r²SCAN run on Rh2AuSn2 intermetallic (P4/mbm) finished: mean Bader effective charge QB of Rh = -0.61 e, mean Bader effective charge QB of Au = -0.34 e, mean Bader effective charge QB of Sn = 0.78 e
r²SCAN run on CoInTiS3 (cobalt indium titanium sulfide) (P2_1/m) finished: mean Bader effective charge QB of Co = 0.62 e, mean Bader effective charge QB of In = 0.70 e, mean Bader effective charge QB of Ti = 1.77 e, mean Bader effective charge QB of S = -1.03 e
r²SCAN run on Ti4Ta2NbMo2 (P-1) finished: mean Bader effective charge QB of Ti = 0.92 e, mean Bader effective charge QB of Ta = -0.30 e, mean Bader effective charge QB of Nb = -0.41 e, mean Bader effective charge QB of Mo = -1.33 e
r²SCAN run on NaAtO3 (Pnma) finished: mean Bader effective charge QB of Na = 0.88 e, mean Bader effective charge QB of At = 2.65 e, mean Bader effective charge QB of O = -1.18 e
r²SCAN run on Ca2Ga2SiO6(OH)2 (I-42m) finished: mean Bader effective charge QB of Ca = 1.63 e, mean Bader effective charge QB of Ga = 1.96 e, mean Bader effective charge QB of H = 0.56 e, mean Bader effective charge QB of Si = 3.32 e, mean Bader effective charge QB of O = -1.45 e
r²SCAN run on CaIn6Ga2 intermetallic (C2/m) finished: mean Bader effective charge QB of Ca = 1.32 e, mean Bader effective charge QB of In = -0.07 e, mean Bader effective charge QB of Ga = -0.44 e
r²SCAN run on Ru2AlGe (ruthenium aluminum germanide) (P4/mmm) finished: mean Bader effective charge QB of Ru = -1.22 e, mean Bader effective charge QB of Al = 2.14 e, mean Bader effective charge QB of Ge = 0.31 e
r²SCAN run on Ag2Ga2Sn (P4/mbm) finished: mean Bader effective charge QB of Ag = -0.24 e, mean Bader effective charge QB of Ga = 0.18 e, mean Bader effective charge QB of Sn = 0.11 e
r²SCAN+rVV10 run on CsRbB2Cl8 (P-3) finished: mean Bader effective charge QB of Cs = 0.89 e, mean Bader effective charge QB of Rb = 0.89 e, mean Bader effective charge QB of B = 2.04 e, mean Bader effective charge QB of Cl = -0.73 e
r²SCAN run on ScZr12In3 (P4/mmm) finished: mean Bader effective charge QB of Sc = 1.19 e, mean Bader effective charge QB of Zr = 0.27 e, mean Bader effective charge QB of In = -1.48 e
r²SCAN+rVV10 run on AgAlP2Se6 (C2) finished: mean Bader effective charge QB of Ag = 0.38 e, mean Bader effective charge QB of Al = 2.20 e, mean Bader effective charge QB of P = 0.38 e, mean Bader effective charge QB of Se = -0.56 e
r²SCAN+rVV10 run on Cs2ISe (I4/mmm) finished: mean Bader effective charge QB of Cs = 0.79 e, mean Bader effective charge QB of Se = -0.78 e, mean Bader effective charge QB of I = -0.80 e
r²SCAN run on Ba2Rh2Ga3 intermetallic (P2_1/c) finished: mean Bader effective charge QB of Ba = 1.22 e, mean Bader effective charge QB of Rh = -1.09 e, mean Bader effective charge QB of Ga = -0.09 e
r²SCAN run on brannerite-type copper(II) metavanadate (C2/m) finished: mean Bader effective charge QB of Cu = 1.35 e, mean Bader effective charge QB of V = 2.31 e, mean Bader effective charge QB of O = -0.99 e
r²SCAN+rVV10 run on Rb3Y2AcSe6 (rubidium yttrium actinium selenide) (C2/m) finished: mean Bader effective charge QB of Rb = 0.79 e, mean Bader effective charge QB of Y = 1.99 e, mean Bader effective charge QB of Ac = 2.00 e, mean Bader effective charge QB of Se = -1.39 e
r²SCAN run on La4Co2In5 intermetallic (P2/m) finished: mean Bader effective charge QB of La = 1.25 e, mean Bader effective charge QB of Co = -0.91 e, mean Bader effective charge QB of In = -0.64 e